Simulation summary

formula  case  theory  remark  principal ¹¹⁵In hyperfine value (smallest in size) [MHz]  principal ¹¹⁵In hyperfine value (middle in size) [MHz]  principal ¹¹⁵In hyperfine value (largest in size) [MHz]
c-indium oxide  (V_In–Ti_In) defect complex, charge -1, spin 1/2, on the In site with 6 O at a mean 2.18 Å and the In site with 6 O at a mean 2.19 Å, about C1 symmetry, nucleus: In with 6 O at 2.16 to 2.20 Å, 2.2 Å from the atom with the most spin  HSE  this charge is never the stable one; the isotropic part lacks core polarization  -159  -160  -162